DFT results

a Σ5(310) grain boundary in Mo with O in hole 1 by r²SCAN => segregation energy per defect -1.89 eV, γGB -0.0928 J/m2, grain boundary excess volume 0.450 Å, specific resistance AR 1.307 fΩ m²
Σ3(112) copper grain boundary containing an open-site vacancy by r²SCAN (our DFT code, relaxing) => segregation energy per defect -0.98 eV, γGB 0.864 J/m2, grain boundary excess volume 0.198 Å, specific resistance AR 0.1291 fΩ m²
Σ13(320) grain boundary in Mo with S in hole 1 and S for its roomy atom and S for its tight atom by PET-MAD (a learned potential) => segregation energy per defect -2.13 eV, grain boundary excess volume 1.16 Å
Σ19(116) grain boundary in Cu with C in hole 1 and C in hole 2 and its roomy atom taken out by PET-MAD (a learned potential) => segregation energy per defect -0.276 eV, γGB 0.931 J/m2, grain boundary excess volume 0.580 Å
Σ17(530) grain boundary in W with B in hole 1, in a 2-fold cell by PET-MAD (a learned potential) => segregation energy per defect -3.36 eV, γGB 1.54 J/m2, grain boundary excess volume 0.331 Å
(10-14) grain boundary in ruthenium with fluorine replacing the host atom at the compressed site by r²SCAN => segregation energy per defect -2.59 eV, γGB 0.338 J/m2, grain boundary excess volume 0.588 Å, specific resistance AR 0.7747 fΩ m²
Σ27(115) CSL boundary in cobalt with interstices 1 and 3 each occupied by H and the tight-site host atom replaced by Si by r²SCAN (VASP, mesh ang: 32) => segregation energy per defect -0.216 eV, γGB 0.535 J/m2
(10-11) grain boundary in Ru with B at interstitial site 1, in a 4-fold supercell by PET-MAD (a learned potential) => segregation energy per defect -0.483 eV, grain boundary excess volume 0.162 Å
second configuration of the Mo Σ5(100) twist GB with one compressed-site vacancy per 2× supercell by PET-MAD (a learned potential) => segregation energy per defect -1.57 eV, γGB 2.48 J/m2, grain boundary excess volume 0.232 Å
Σ17(410) grain boundary in Ir with Cl at interstitial site 1 by PET-MAD (a learned potential) => segregation energy per defect -2.23 eV, grain boundary excess volume 0.901 Å
(20-23) GB in Ru with interstitial O at site 1, S substituting for Ru at the expanded site and the Ru atom at the compressed site removed by LDA (Quantum ESPRESSO, on a learned potential's structure) => segregation energy per defect -2.31 eV, γGB -0.0278 J/m2
Rh Σ5(310) GB with Cl inserted into cavity 1 by PET-MAD (a learned potential) => segregation energy per defect -1.08 eV, grain boundary excess volume 0.988 Å